Simulation summary

Task: estimate the LAK on r2SCAN geometries result for an O atom (bonded to 1 Ga and 2 Zn; 3.85 Å from the defect) at an O vacancy (charge +2; the missing O was bonded to 2 In and 1 Ga; nearest metals Ga at 1.7 Å, In at 2.5 Å, In at 2.7 Å, Zn at 3.1 Å and In at 3.4 Å) in amorphous InGaZnO4 of low density (4.75 g/cm³) (remark: such values missed their lab check; a learned potential made the glass).
Answer: nuclear quadrupole coupling constant C_Q of ¹⁷O 4.01 MHz